First-principles data

AlN in F-43m, pure shear stress on the (111) plane in the [-1-12] direction / DFT (r2SCAN) (remark: past the first instability in r2SCAN) / Al-N bond length (most elongated bond of this type) under a shear strain of 21%: 1.928 angstrom / Al-N bond length (most elongated bond of this type) under a shear strain of 24.5%: 1.944 angstrom / Al-N bond length (most elongated bond of this type) under a shear strain of 28%: 1.964 angstrom / Al-N bond length (most elongated bond of this type) under a shear strain of 31.5%: 1.985 angstrom / Al-N bond length (most elongated bond of this type) under a shear strain of 35%: 2.008 angstrom / Al-N bond length (most elongated bond of this type) under a shear strain of 38.5%: 2.032 angstrom